Simulation summary

According to rev-vdW-DF2//r²SCAN+rVV10, the reaction O-[C3H9Si]* + Hf(NMe2)4 → O-Hf(NMe2)3* + [C3H9Si]NMe2 (Hf(NMe2)4 = tetrakis(dimethylamido)hafnium) at a full inhibitor layer of (dimethylamino)trimethylsilane (bound by SiMe3(NMe2) + H* → SiC3H9* + C2H7N; 3.1 per nm²) on m-HfO2(-111) with surface hydroxyls present as bridging OH (2.3 nm⁻²) and terminal OH (2.3 nm⁻²) (1.31 nm² cell) (remark: not checked against measurements; from a constrained structure, not a true saddle) has a transition-state energy relative to the separated reactants of 3.07 eV and a reaction barrier from the adsorbed state of 3.65 eV.